First-principles data

Within DFT (r2SCAN), a substitutional aluminum impurity at the silicon site (Al_Si) in NaInSi2O6 clinopyroxene (1-in-8 replacement) is found to have a substitution energy of 2.46 eV.
Within BEEF-vdW, Li substituting for Zn (site 1 of 2) in Ti12AgZn3 (P4/mmm) (1 in 6) is found to have a density of states within about 0.4 eV of the Fermi level of 1.416 states/eV per atom.
Within HSE06+D3(BJ), a neutral Pt interstitial in Pt5Se8Te2 (P-3m1) (45-atom cell) is found to have a density of states within about 0.4 eV of the Fermi level of 0.207 states/eV per atom.
Within DFT (r2SCAN), Mn substituting for W in D019 WIr3 (P63/mmc) (8.33% Mn) is found to have a density of states within about 0.4 eV of the Fermi level of 0.505 states/eV per atom, a spin polarisation near the Fermi level of 4.30 %, a net spin moment of the cell of 4.519 μB and a largest spin moment on one atom of 4.017 μB.
Within DFT (r2SCAN), a (10-11)-oriented surface of D019 Fe3Ge (P63/mmc) (15.1 Å slab) is found to have a net magnetic moment of 1.98 μB per atom.
Within DFT (r2SCAN), a neutral platinum-on-tin antisite defect (Pt_Sn) in CoPt9Sn2 (P4/mmm) (24 atoms/cell) (remark: not the ground state; doubtful) is found to have a net spin moment of the cell of 7.235 μB.
Within DFT-LDA, TaRuCu2Pt2 (Imm2) is found to have a density of states within about 0.4 eV of the Fermi level of 0.813 states/eV per atom.
A neutral vacancy on the iridium sublattice (V_Ir) in Ti2Fe2IrRhAl2 (P-4m2) (vs. pure elements, 32 atoms/cell) was studied in TPSS, where its formation energy equals 3.94 eV.